Computed values

crystal  system  functional  remark  result
bare Cu(111) surface  reaction Hf(OtBu)4 → C16H35HfO4* + H* (by C-H scission; Hf(OtBu)4 = tetrakis(tert-butoxo)hafnium) at a full inhibitor layer of acetylacetone (enol) (bound by Hacac → C5H7O2* + ½ H2; 2.7 per nm²), less one molecule per cell,, 1.48 nm² supercell, gas pressure 10 Pa  transition-state theory on rev-vdW-DF2//r²SCAN+rVV10  not checked against measurements; assumes that the H is carried off; the inhibitors move aside, over an unknown barrier; with estimated vibrations  log10 of net reaction events per site per second at 150 °C, disregarding competing reactions -12.1; log10 of net reaction events per site per second at 250 °C, disregarding competing reactions -10.9; log10 of net reaction events per site per second at 350 °C, disregarding competing reactions -10.0
NH2/NH-terminated amorphous Si3N4 (4.3 NH2/nm², 4.3 NH/nm²)  reaction [C5H7O2]* + RuO4 → [C5H7O2]O2RuO2* at a full inhibitor layer of acetylacetone (enol) (bound by Hacac + NH2* → C5H7O2* + NH3; 3.4 per nm²), less one molecule per cell,, 1.16 nm² supercell, gas pressure 10 Pa  transition-state theory on rev-vdW-DF2//r²SCAN+rVV10  not checked against measurements; an unconfirmed saddle; its edge-sharing tetrahedra may be unusually reactive; one patch of a glass that a learned potential made; the product can fall back, so it assumes a further step that takes 1 s; the slab has a lower form; with estimated vibrations  log10 of net reaction events per site per second at 150 °C, disregarding competing reactions 1.7; log10 of net reaction events per site per second at 250 °C, disregarding competing reactions 0.6; log10 of net reaction events per site per second at 350 °C, disregarding competing reactions -1.5
bare Ru(0001) surface  reaction [C2H3O2]* + MoO2Cl2 → Cl* + [C2H3O2]MoO2Cl* at a full inhibitor layer of acetic acid (bound by AcOH → C2H3O2* + ½ H2; 7.6 per nm²), less one molecule per cell,, 1.57 nm² supercell, gas pressure 10 Pa  transition-state theory on r²SCAN+rVV10  not checked against measurements; from a constrained structure, not a true saddle; the adsorbed precursor is ionized, so this holds only at about one per cell; the product can fall back, so it assumes a further step that takes 1 s; the top may be a constrained point on the way into the layer; with estimated vibrations  log10 of net reaction events per site per second at 250 °C, disregarding competing reactions -5.0; log10 of net reaction events per site per second at 400 °C, disregarding competing reactions -6.9; log10 of net reaction events per site per second at 550 °C, disregarding competing reactions -8.1
bare amorphous Al2O3  reaction Hf(NMe2)4 → Hf(NMe2)3* + NMe2* (Hf(NMe2)4 = tetrakis(dimethylamido)hafnium) at a full inhibitor layer of (dimethylamino)trimethylsilane (bound by SiMe3(NMe2) → SiC4H12N* + CH3*; 0.9 per nm²), 1.11 nm² cell, gas at 10 Pa  transition-state theory on rev-vdW-DF2//r²SCAN+rVV10  not checked against measurements; an unconfirmed saddle; one patch of a glass that a learned potential made; the product can fall back, so it assumes a further step that takes 1 s; with estimated vibrations  log10 of net reaction events per site per second at 150 °C, disregarding competing reactions -17.0; log10 of net reaction events per site per second at 250 °C, disregarding competing reactions -17.5; log10 of net reaction events per site per second at 350 °C, disregarding competing reactions -17.8
amorphous SiO2 film surface with an areal OH density of 4.1/nm²  reaction O-H* + HfCl4 → O-HfCl3* + HCl at a full inhibitor layer of bis(dimethylamino)dimethylsilane (bound by SiMe2(NMe2)2 + H* → SiC4H12N* + C2H7N; 2.1 per nm²), 1.45 nm² supercell, gas pressure 10 Pa  transition-state theory on rev-vdW-DF2//r²SCAN+rVV10  not checked against measurements; from a constrained structure, not a true saddle; one patch of a glass that a learned potential made; the slab has a lower form; the top may be a constrained point on the way into the layer; with estimated vibrations  log10 of net reaction events per site per second at 150 °C, disregarding competing reactions 2.6; log10 of net reaction events per site per second at 250 °C, disregarding competing reactions 1.9; log10 of net reaction events per site per second at 350 °C, disregarding competing reactions 1.5
bare W(110) surface  reaction Hf(NMe2)4 → C8H23HfN4* + H* (by C-H scission; Hf(NMe2)4 = tetrakis(dimethylamido)hafnium) at a full inhibitor layer of benzaldehyde (bound by benzaldehyde → C7H5O* + ½ H2; 2.0 per nm²), 1.48 nm² supercell, gas pressure 10 Pa  transition-state theory on optB88-vdW//r²SCAN+rVV10  not checked against measurements; assumes that the H is carried off; with estimated vibrations  log10 of net reaction events per site per second at 150 °C, disregarding competing reactions -0.7; log10 of net reaction events per site per second at 250 °C, disregarding competing reactions -1.8; log10 of net reaction events per site per second at 350 °C, disregarding competing reactions -2.6
amorphous HfO2 with 6.7 OH per nm²  reaction TiCl4 → TiCl3* + Cl*, 1.19 nm² cell, gas at 10 Pa  transition-state theory on HSE06-D3(BJ)//r²SCAN+rVV10  r2SCAN+rVV10 missed its lab check on sticking probabilities; a lower path may exist; a proton moves first, over the path's highest saddle; includes a surface proton's move; one patch of a glass that a learned potential made; other bonds change too; the adsorbed molecule has a nearly broken bond; the product can fall back, so it assumes a further step that takes 1 s  log10 of net reaction events per site per second at 150 °C, disregarding competing reactions -4.6; log10 of net reaction events per site per second at 250 °C, disregarding competing reactions -3.7; log10 of net reaction events per site per second at 350 °C, disregarding competing reactions -3.1; log10 of net reaction events per site per second at 450 °C, disregarding competing reactions -2.7
TiN (100), bare  reaction BuCHCH2 → C6H11* + H* (by C-H scission, with the H going to the surface's N; BuCHCH2 = 1-hexene), 1.16 nm² supercell, gas pressure 10 Pa  transition-state theory on rev-vdW-DF2//r²SCAN+rVV10  this method missed its lab check on sticking probabilities; crowded by its periodic images; the product can fall back, so it assumes a further step that takes 1 s; with estimated vibrations  log10 of net reaction events per site per second at 150 °C, disregarding competing reactions -16.4; log10 of net reaction events per site per second at 250 °C, disregarding competing reactions -16.0; log10 of net reaction events per site per second at 350 °C, disregarding competing reactions -15.6; log10 of net reaction events per site per second at 450 °C, disregarding competing reactions -15.3